Calculated properties

| crystal | case | functional | remark | result |
|---|---|---|---|---|
| isolated neutral Rb–Ta atom pair | lowest electronic state found, relative to the separate atoms | scalar-relativistic CCSD(T) | not checked against measurements; lacks spin-orbit coupling, which matters here | V(r = 1.8 Å) 9.386 eV; V(r = 2.4 Å) 0.985 eV; V(r = 2.6 Å) 0.252 eV; V(r = 2.8 Å) -0.194 eV |
| isolated neutral Mo–Ir atom pair | lowest electronic state found, relative to the separate atoms | scalar-relativistic Hartree-Fock | not checked against measurements | V(r = 0.35 Å) 10807.1 eV; V(r = 0.4 Å) 7416.5 eV; V(r = 0.45 Å) 5167.3 eV; V(r = 0.5 Å) 3653.0 eV; V(r = 0.6 Å) 1968.3 eV; V(r = 0.7 Å) 1135.5 eV |
| isolated neutral Ru–In atom pair | lowest electronic state found, relative to the separate atoms | scalar-relativistic Hartree-Fock | not checked against measurements | V(r = 2.4 Å) 0.427 eV |
| isolated neutral He–La atom pair | lowest electronic state found, relative to the separate atoms | scalar-relativistic PBE0 | not checked against measurements | V(r = 2.4 Å) 0.206 eV; V(r = 2.6 Å) 0.149 eV; V(r = 2.8 Å) 0.117 eV; V(r = 3 Å) 0.091 eV; V(r = 3.25 Å) 0.063 eV |
| isolated neutral C–Os atom pair | lowest electronic state found, relative to the separate atoms | scalar-relativistic CCSD(T) | not checked against measurements | V(r = 0.2 Å) 7202.4 eV; V(r = 0.25 Å) 4405.8 eV; V(r = 0.3 Å) 2877.4 eV; V(r = 0.35 Å) 1939.2 eV; V(r = 0.4 Å) 1339.7 eV; V(r = 0.45 Å) 950.8 eV |
| isolated neutral F–Cu atom pair | lowest electronic state found, relative to the separate atoms | scalar-relativistic ωB97M-V | not checked against measurements | V(r = 0.15 Å) 8903.1 eV; V(r = 0.2 Å) 5046.3 eV; V(r = 0.25 Å) 3159.5 eV; V(r = 0.3 Å) 2131.0 eV; V(r = 0.35 Å) 1450.8 eV; V(r = 0.4 Å) 989.7 eV |
| an isolated pair of neutral H and P atoms | lowest electronic state found, relative to the separate atoms | scalar-relativistic LDA | not checked against measurements | V(r = 0.6 Å) 34.44 eV; V(r = 0.7 Å) 19.18 eV; V(r = 0.8 Å) 9.739 eV; V(r = 0.9 Å) 3.943 eV; V(r = 1 Å) 0.430 eV; V(r = 1.1 Å) -1.644 eV |
| isolated neutral Cd–Cd diatomic system | lowest electronic state found, relative to the separate atoms | scalar-relativistic CCSD(T) | not checked against measurements | V(r = 1.1 Å) 175.2 eV; V(r = 1.2 Å) 116.6 eV; V(r = 1.3 Å) 77.21 eV; V(r = 1.4 Å) 50.78 eV; V(r = 1.5 Å) 33.65 eV; V(r = 1.6 Å) 22.30 eV |
| an isolated pair of neutral Se and Tl atoms | lowest electronic state found, relative to the separate atoms | scalar-relativistic ωB97M-V | not checked against measurements; lacks spin-orbit coupling, which matters here | V(r = 1.8 Å) 4.330 eV; V(r = 2 Å) -0.187 eV; V(r = 2.2 Å) -1.954 eV |
| isolated neutral Ag–La atom pair | lowest electronic state found, relative to the separate atoms | scalar-relativistic Hartree-Fock | not checked against measurements | V(r = 1.4 Å) 49.71 eV; V(r = 1.5 Å) 33.41 eV; V(r = 1.6 Å) 22.71 eV; V(r = 1.8 Å) 10.94 eV; V(r = 2 Å) 5.609 eV; V(r = 2.2 Å) 2.920 eV |
| isolated neutral Br–Sr atom pair | lowest electronic state found, relative to the separate atoms | scalar-relativistic ωB97M-V | not checked against measurements | V(r = 0.3 Å) 8476.3 eV; V(r = 0.35 Å) 5733.2 eV; V(r = 0.4 Å) 3967.8 eV; V(r = 0.45 Å) 2854.6 eV; V(r = 0.5 Å) 2130.4 eV; V(r = 0.6 Å) 1152.2 eV |
| isolated neutral Ge–Os atom pair | lowest electronic state found, relative to the separate atoms | scalar-relativistic CCSD(T) | not checked against measurements; lacks spin-orbit coupling, which matters here; less sure, as one determinant describes the pair poorly | V(r = 1.3 Å) 44.79 eV |
| isolated neutral Si–Pb atom pair | lowest electronic state found, relative to the separate atoms | scalar-relativistic ωB97M-V | not checked against measurements | V(r = 0.6 Å) 956.6 eV; V(r = 0.7 Å) 578.4 eV; V(r = 0.8 Å) 355.6 eV; V(r = 0.9 Å) 219.9 eV |
| isolated neutral Li–Al atom pair | lowest electronic state found, relative to the separate atoms | scalar-relativistic PBE0 | not checked against measurements | V(r = 0.25 Å) 641.6 eV; V(r = 0.3 Å) 457.4 eV; V(r = 0.35 Å) 342.4 eV; V(r = 0.4 Å) 259.9 eV; V(r = 0.45 Å) 197.4 eV; V(r = 0.5 Å) 150.3 eV |
| isolated neutral H–Ar atom pair | lowest electronic state found, relative to the separate atoms | scalar-relativistic PBE0 | not checked against measurements | V(r = 0.6 Å) 40.02 eV; V(r = 0.7 Å) 23.80 eV; V(r = 0.8 Å) 14.78 eV; V(r = 0.9 Å) 9.706 eV; V(r = 1 Å) 6.722 eV; V(r = 1.1 Å) 4.860 eV |
| isolated neutral Tc–W atom pair | lowest electronic state found, relative to the separate atoms | scalar-relativistic r2SCAN | not checked against measurements; r2SCAN's free Tc atom has a configuration that isn't the lowest in CCSD(T); lacks spin-orbit coupling, which matters here | V(r = 1.1 Å) 127.3 eV; V(r = 1.2 Å) 74.33 eV; V(r = 1.3 Å) 41.89 eV; V(r = 1.4 Å) 22.10 eV; V(r = 1.5 Å) 10.20 eV; V(r = 1.6 Å) 3.254 eV |
| isolated neutral Ti–Te atom pair | lowest electronic state found, relative to the separate atoms | scalar-relativistic CCSD(T) | not checked against measurements | V(r = 0.25 Å) 11607.2 eV; V(r = 0.3 Å) 7474.5 eV; V(r = 0.35 Å) 5044.0 eV; V(r = 0.4 Å) 3542.9 eV; V(r = 0.45 Å) 2576.8 eV; V(r = 0.5 Å) 1916.5 eV |
| isolated neutral Fe–Te atom pair | lowest electronic state found, relative to the separate atoms | scalar-relativistic CCSD(T) | not checked against measurements | V(r = 1.5 Å) 17.33 eV; V(r = 1.6 Å) 10.14 eV; V(r = 1.8 Å) 2.324 eV; V(r = 2 Å) -0.853 eV; V(r = 2.2 Å) -1.854 eV |
| isolated neutral He–Ga atom pair | lowest electronic state found, relative to the separate atoms | scalar-relativistic r2SCAN | not checked against measurements | V(r = 0.7 Å) 52.21 eV; V(r = 0.8 Å) 32.24 eV; V(r = 0.9 Å) 20.19 eV; V(r = 1 Å) 12.89 eV; V(r = 1.1 Å) 8.430 eV; V(r = 1.2 Å) 5.653 eV |
| an isolated pair of neutral Cl and Br atoms | lowest electronic state found, relative to the separate atoms | scalar-relativistic ωB97M-V | not checked against measurements | V(r = 1.8 Å) -0.544 eV; V(r = 2 Å) -2.156 eV |
| an isolated pair of neutral V atoms | lowest electronic state found, relative to the separate atoms | scalar-relativistic LDA | not checked against measurements | V(r = 1.1 Å) 23.79 eV; V(r = 1.2 Å) 10.21 eV; V(r = 1.3 Å) 2.369 eV; V(r = 1.4 Å) -1.920 eV; V(r = 1.5 Å) -4.060 eV; V(r = 1.6 Å) -4.758 eV |
| isolated neutral Ne–Rh atom pair | lowest electronic state found, relative to the separate atoms | scalar-relativistic MP2 | not checked against measurements | V(r = 2.6 Å) 0.157 eV; V(r = 2.8 Å) 0.087 eV |
| an isolated pair of neutral W and Os atoms | lowest electronic state found, relative to the separate atoms | scalar-relativistic LDA | not checked against measurements; lacks spin-orbit coupling, which matters here | V(r = 1.1 Å) 160.2 eV; V(r = 1.2 Å) 93.61 eV; V(r = 1.3 Å) 52.87 eV; V(r = 1.4 Å) 27.72 eV; V(r = 1.5 Å) 12.39 eV; V(r = 1.6 Å) 3.131 eV |
| isolated neutral Li–Cu atom pair | lowest electronic state found, relative to the separate atoms | scalar-relativistic PBE0 | not checked against measurements | V(r = 0.3 Å) 728.5 eV; V(r = 0.35 Å) 493.3 eV; V(r = 0.4 Å) 348.3 eV; V(r = 0.45 Å) 254.5 eV; V(r = 0.5 Å) 190.3 eV; V(r = 0.6 Å) 109.9 eV |